Calculated properties

r²SCAN gives oxygen interstitial in a-InGaZnO₄ (at a site where it rests at charge 0 as a peroxide ion, with O bonded to Ga at 1.91 Å, Ga at 2.08 Å, and O bonded to Zn at 2.00 Å, In at 2.17 Å) (remark: a learned potential made the glass; not checked against measurements, and a related check on crystals missed; a single hole may be bound too weakly; one site in one model; includes a lasting rearrangement of the glass; a lower form of another sort isn't counted) a U_eff of -0.81 eV.
r²SCAN predicts that a C dangling bond (backed by three Si, a C adatom on the hollow site) near the interface of SiO2 on the polar faces of 4H-SiC (model 3) (0.4 Å into the amorphous SiO2 from interface 1, the Si face, (0001), of 4H-SiC against SiO2) (remark: one site in one model; the same calculation in HSE06 missed its lab check) has a spacing of the (q/q−1) and (q+1/q) charge transition levels, U_eff = ε(q/q−1) − ε(q+1/q), at q = 0 of 1.93 eV.